First-principles data

* CdZnPt4Ca4 in Pmmn, 2/2 SL: DFT-PBEsol volume 21.1 Å³/atom
* MoAsP in Pmc2_1, 1/1 SL: PET-OMAD-S (machine-learned potential) volume 15.5 Å³/atom
* CdMgTe2 in P4/mmm, 1/1 SL: r²SCAN-L volume 27.3 Å³/atom
* Mo3Ta in P4/mmm: DFT-PBEsol volume 15.8 Å³/atom